HoI2Br [C2/m] by hybrid DFT (HSE06) (remark: 4f levels left out) -> theoretical band-gap energy 3.7 eV
SrPdAs [P-6m2] by DFT (r2SCAN) -> theoretical band-gap energy 0.0 eV
SnGe2Se6 [C2/c] by hybrid DFT (HSE06) -> theoretical band-gap energy 2.0 eV
BaTiRhP2 [I-4m2] by DFT (r2SCAN) -> theoretical band-gap energy 0.0 eV